Calculated properties

formula  space group  system  functional  remark  result
one Kr atom on free-standing pristine graphene  -  -  rev-vdW-DF2 on r2SCAN+rVV10 geometries  r2SCAN+rVV10 missed its lab check on the few such cases measured  Ead at the equilibrium physisorption distance (negative means bound) -0.119 eV
the gas-phase dissociative ionization e⁻ + NiH(dmap) → Ni(dmap)⁺ + H + 2 e⁻  -  dmap: 1-dimethylamino-2-propoxo  ωB97M-V//ωB97X-D3(BJ)  not checked against measurements  reaction threshold energy from thermochemistry at 0 K 9.26 eV
Pd  No. 225  Ag_Pd at the 1/2⟨110⟩ edge dislocation, dislocation with b = 1/2⟨110⟩ lying along ⟨112⟩ in the (111) slip plane, defect–image distance 9.5 Å along the line  DFT-PBEsol  the same calculation in r2SCAN missed its lab check  binding energy to the dislocation (positive = attractive) 0.14 eV
the a fault with a vector of about [0.34 -0.32 0.29], which began as the antiphase boundary on (1 2 1) with displacement vector 1/2[1 -1 1] in CsCl-type IrAl  -  -  RPBE  not checked against measurements; it slid to another displacement vector as it relaxed  antiphase domain boundary energy 0.922 J/m²
Al  Fm-3m  interstitial N at the 1/2⟨110⟩ 60° dislocation, Burgers vector 1/2⟨110⟩, line along ⟨110⟩, glide plane (111), one defect per 8.5 Å of line  DFT-PBEsol  the same calculation in r2SCAN missed its lab check  binding energy to the dislocation (positive = attractive) 0.31 eV
N2 O1 Si2  No. 36  point defect V_N, spin magnetic moments of 0 and 1 μB in charge states +3 and +2, respectively  HISS  the same atoms are lower as another defect; one charge is never the lowest (negative U); one vibration describes it poorly; such barriers missed their lab check, and real ones can be far lower  Marcus barrier for electron capture in charge state +3 1.19 eV; Eb,p (classical, CC diagram, q = +2 before capture) 0.16 eV; ΔEb for h⁺ capture (Marcus), initial charge state +2 0.15 eV
CrB-type VB  No. 63  -  hybrid DFT (HSE06)  not checked against measurements  ballistic-limit conductance per cross-sectional area, current crossing the (111) plane 0.507 ×10¹⁵ S/m²; mean ballistic G/A, averaged over all planes 0.517 ×10¹⁵ S/m²
amorphous indium gallium zinc oxide with an atomic ratio of In:Ga:Zn = 1:3:2  -  Zn atom (bonded to 5 O; 3.85 Å from the defect) at an O vacancy holding one H (charge +1; as H on metal; the missing O was bonded to 1 In and 2 Ga; nearest metals Ga at 1.8 Å, In at 2.1 Å, Ga at 2.8 Å, Ga at 3.2 Å and Ga at 3.2 Å)  DFT (r2SCAN)  such values missed their lab check; a learned potential made the glass  ⁶⁷Zn quadrupole coupling C_Q (eQV_zz/h) 15.7 MHz; asymmetry parameter of the nuclear quadrupole interaction 0.73
nitrogen-on-oxygen substitutional defect in amorphous indium-gallium-zinc oxide (In:Ga:Zn molar ratio of 4:2:3)  -  O site with Zn–O = 1.90 Å and In–O = 2.05, 2.19 Å before defect formation, EF = E_CBM, chemical potentials from ½N2 and ½O2  DFT (r2SCAN)  a learned potential made the glass; not checked against measurements, and a related check on crystals missed; a single hole may be bound too weakly; one site in one model; may include the glass's own relaxation  formation energy at charge 0 4.49 eV
B1 MgO  -  point defect P_i  r2SCAN with HSE06 band edges  a lower state may be missing; an unsure finite-size correction; the host's gap may be too narrow  (5+/3+) CTL above the VBM 1.21 eV; (5+/3+) CTL below the CBM 5.32 eV
dissociation of adsorbed Al(CH3)2I into adsorbed Al(CH3)2 and I on Mo(111)  -  -  harmonic transition-state theory on optB88-vdW//rev-vdW-DF2  the same calculation in rev-vdW-DF2 missed its lab check on barriers  log10 of the forward rate constant in s⁻¹ at 200 °C 11.5; log10 of the forward rate constant in s⁻¹ at 300 °C 11.6; log10 of the forward rate constant in s⁻¹ at 400 °C 11.7; log10 kb (s⁻¹ per site, unit coverages) at 300 °C 7.4; log10 of the reactive sticking coefficient at 300 °C 0.0
the reaction CH3NCH2* → CH3N* + CH2* on Ni/Si-terminated NiSi(111)  -  -  harmonic transition-state theory on r2SCAN+rVV10//rev-vdW-DF2  the same calculation in rev-vdW-DF2 missed its lab check on barriers  log10 of the forward rate constant in s⁻¹ at 200 °C 2.4; log10 of the forward rate constant in s⁻¹ at 300 °C 4.5; log10 of the forward rate constant in s⁻¹ at 400 °C 6.0; log10 kb (s⁻¹ per site, unit coverages) at 300 °C 0.2; log10 of the reactive sticking coefficient at 300 °C 0.0
a-SiO2 with a surface OH coverage of 4.1 per nm²  -  tricarbonyl(trimethylenemethane)ruthenium adsorbed on a full inhibitor layer of (tert-butyl)(dimethylamino)dimethylsilane (bound by SiMe2(tBu)(NMe2) + H* → SiC6H15* + C2H7N; 2.1 per nm²), less one molecule per cell,, supercell area of 1.45 nm²  transition-state theory on HSE06-D3(BJ)//r2SCAN+rVV10  not checked against measurements; one patch of a glass that a learned potential made; the slab has a lower form; with estimated vibrations  molecular desorption activation energy from the local Arrhenius slope at 250 °C 0.57 eV; log10 of the rate coefficient for molecular desorption in s⁻¹ at 150 °C 10.7; log10 of the rate coefficient for molecular desorption in s⁻¹ at 250 °C 12.0; log10 of the rate coefficient for molecular desorption in s⁻¹ at 350 °C 12.9
amorphous Ga-Zn oxide (Ga:Zn = 5:1)  -  O atom (bonded to 3 Ga at 1.86 to 1.88 Å), defect-free, quenched sample 1  r2SCAN with semicore states  such values missed their lab check; a learned potential made the glass  ¹⁷O NMR quadrupolar coupling parameter C_Q 5.51 MHz
SiN:H (amorphous, H content 20 at.%, model Si44N62H26)  -  one He atom, min.-energy site, 1 cell, d(center–nearest atom) = 2.25 Å in pristine glass, min. contact d(He···H) = 2.29 Å  rev-vdW-DF2 on r2SCAN+rVV10 geometries  not checked against measurements; the glass is a bond-switching model  binding energy of the dissolved species in the host (free gas as zero, negative if bound) 0.02 eV
gaseous RuEt  -  name: ethylruthenium  r2SCAN-D4//ωB97X-D3(BJ)  not checked against measurements  vertical photodetachment energy of the anion 0.72 eV
one Cd atom on unsupported perfect graphene  -  -  rev-vdW-DF2 on r2SCAN+rVV10 geometries  not checked against measurements  barrier to cross the sheet from its landing position 12.65 eV
bare monoclinic HfO2(-111)  -  ordered monolayer of the carboxylic acid C3H6O2 (R-COOH → RCOO* + H*, R = ethyl, H* on a surface anion)  BEEF-vdW on rev-vdW-DF2 geometries  this kind of calculation missed its lab check  coverage Γ with the lowest energy per adsorbed molecule (2.29 or 4.58) 2.29 molecules/nm²
amorphous InGaZnO4 generated with a cooling rate of 270 K/ps  -  Zn atom (neighbours O at 1.89, 1.90, 2.02 and 2.10 Å; nearest metal Ga at 2.73 Å; 2.56 Å from the defect) at interstitial H (charge +1; as a hydroxyl; nearest metals Ga at 2.4 Å, Zn at 2.4 Å, Zn at 2.6 Å, Zn at 2.9 Å and Zn at 3.2 Å)  DFT (r2SCAN)  not checked against measurements; a learned potential made the glass; without the cell's charged background, about 0.2 eV higher per unit of positive charge; with the core hole its sign may differ  initial-state Zn 1s core-level binding energy shift relative to the Zn average in the defect-free film 0.23 eV; initial-state ΔBE(Zn 1s) vs. the same atom without the defect 0.50 eV
SiC  P63mc  cleavage on the (10-11) plane, 4H polytype, cut between atomic planes 0.48 Å apart, with Si outermost on one side and C on the other  HSE06 on r2SCAN geometries  not checked against measurements; may depend on the slab's thickness  relaxed work of separation W_sep in the 1×1 surface cell (both surfaces combined) 6.74 J/m²
amorphous Ga-Zn-O with Ga:Zn = 1:2  -  Zn atom (bonded to 4 O at 1.93 to 2.20 Å), non-defective cell, melt-quench realization 2  r2SCAN with semicore states  such values missed their lab check; a learned potential made the glass  ⁶⁷Zn quadrupole coupling C_Q (eQV_zz/h) 31.7 MHz
CH2N adsorbate on NiSi2(111), Si-terminated  -  -  rev-vdW-DF2  -  total net Bader charge summed over the adsorbate atoms -0.76 e; ΔWF on adsorption, 1.15 nm² per adsorbate -0.22 eV; largest harmonic frequency of the adsorbed species 2974 cm^-1
aqueous half-reaction [Mn(NH3)(H2O)5]³⁺ + H2O + e⁻ ⇌ [Mn(NH3)(H2O)6]²⁺  -  -  r2SCAN-D4/SMD//B3LYP-D4 with no outer waters and a literature proton hydration energy  the same calculation in ωB97M-V/SMD missed its lab check; the method's mean absolute error on like measurements is 0.26 V  standard reduction potential E° versus the standard hydrogen electrode 1.28 V
wurtzite ZnO  P63mc  Mn on Zn's site, net spin 4 μB at charge +1 and 5 μB at charge 0  DD-r2SCAN + one-dimensional multiphonon theory with HSE06 coupling  the carrier changes its orbital on the way; other routes probably dominate; such values missed their lab check badly, and real capture can be far faster  direct NMP electron capture cross section, 300 K, charge state +1 8.8e-18 cm²
Hf0.5Zr0.5O2 (polar orthorhombic, Pca2_1) co-doped with Y on 3.12% and Gd on 3.12% of cation sites, with charge-compensating vacancies on 1.56% of the O sublattice  -  σ = 0, Hf15Zr15YGdO63 SQS (one configuration), lowest path found for P reversal of 32 f.u., no constraint on the path  HSE06 on r2SCAN+rVV10 geometries  not checked against measurements  energy barrier to polarisation reversal, ΔEb 40.1 meV per formula unit
CH3N(ads) → CH3(ads) + N(ads) on Si-terminated IrSi(011) (axes b < a < c)  -  -  rev-vdW-DF2  not checked against measurements  energy of reaction with all species adsorbed separately 0.12 eV
reaction cod* → cyclo[CCH2CH2CHCHCH2CH2CH]* + H* on Ir(211)  -  cod: 1,5-cyclooctadiene  harmonic transition-state theory on rev-vdW-DF2  this method missed its lab check on barriers  log10 of the forward rate constant in s⁻¹ at 200 °C 9.7; log10 of the forward rate constant in s⁻¹ at 300 °C 10.2; log10 of the forward rate constant in s⁻¹ at 400 °C 10.5; log10 kb (s⁻¹ per site, unit coverages) at 300 °C 5.1; log10 of the reactive sticking coefficient at 300 °C 0.0
tetragonal Hf0.5Zr0.5O2 (P42/nmc) whose cation sites are 3.12% La and 3.12% Y and whose O sites are 1.56% vacant for charge compensation  -  cell and ions relaxed to zero stress, single Hf15Zr15LaYO63 SQS cell  hybrid DFT (HSE06)  the same calculation in r2SCAN+rVV10 missed its lab check; the tetragonal cell is distorted, and is tetragonal only on average; the cell is held, and may deform if free; linear only in small fields  εr^S (static, mean) 38.8; lowest principal low-frequency permittivity at constant strain, electronic plus ionic 20.9; middle eigenvalue of the static dielectric tensor at fixed strain 41.8; largest principal low-frequency dielectric constant, clamped (fixed strain) 53.8
(110)-oriented Si slab with each top Si atom singly terminated by H  -  recoil ejection of SiH from the surface, 1.25 nm² cell, 0 K, initial velocity along the outward normal given to the whole SiH unit, which is anchored by 3 Si-Si bonds and whose Si sits 1.22 Å below the top atom  RPBE on r2SCAN geometries  the same calculation in r2SCAN missed its lab check on differences between elements' cohesive energies  frozen-fragment dissociation energy for loss of neutral SiH 6.56 eV
gaseous AsHMe⁺  -  singlet, cation of: hydrido(methyl)arsenic  ωB97X-D3(BJ)  -  As(center)–H(ligand) distance 1.523 angstrom; internuclear separation R(As–C) 1.892 angstrom; angle C-As-H 95 degrees
HfO2 (polar orthorhombic, Pca2_1) co-doped with Y on 6.25% and Si on 3.12% of cation sites, with charge-compensating vacancies on 1.56% of the O sublattice  -  unstressed, a single quasi-random Hf29Y2SiO63 supercell, uniform P reversal in which polar and spacer layers trade places  DFT-PBEsol  not checked against measurements; includes an atom's hop to another site; another path to the same state is lower  energy barrier to polarisation reversal, ΔEb 95.2 meV per formula unit
complex formed between Si(OCH3)3(CH2CH2CH3) and Si(OH)(CH3)(OSiH3)2 before they react in the gas phase to yield Si(CH3)(OSiH3)2(OSi(OCH3)2(CH2CH2CH3)) and CH3OH  -  singlet; second reactant: a molecular model of a silanol beside a methyl; surface modeled: a low-k organosilicate  ωB97X-D3(BJ)  -  relative entropy at 298 K and 1 bar (vs. separated reactants) -216.1 J/(mol K); Hirshfeld group charge Q of the atoms originating from the first reactant 0.17 e